Computed values

Task: estimate the r²SCAN with a full core hole result for the mean spectrum of 8 random O atoms in amorphous In-Ga-Zn oxide (In:Ga:Zn = 2:3:1) (defect-free, quenched sample 8, 1 eV broadening, energy scale calibrated to ZnO's measured peak) (remark: not checked against measurements; a learned potential made the glass).
Answer: peak cross-section of the O K-edge absorption (the only peak) 0.99 Mb

Task: estimate the LAK with a full core hole on r²SCAN geometries result for an O atom (neighbours Ga at 1.82 Å (which has 4 O), Ga at 1.86 Å (4 O), Zn at 2.02 Å (4 O); 2.41 Å from the defect) at an O vacancy (charge +2; the missing O was bonded to 3 Ga and 1 Zn; nearest metals Ga at 2.1 Å, Zn at 2.3 Å, Ga at 2.4 Å, Ga at 2.4 Å and Ga at 3.1 Å) in low-density amorphous InGaZnO₄ (5.53 g/cm³) (1 eV broadening, energies calibrated against the measured ZnO peak) (remark: not checked against measurements; a learned potential made the glass).
Answer: peak cross-section of the O K-edge absorption (the only peak) 1.11 Mb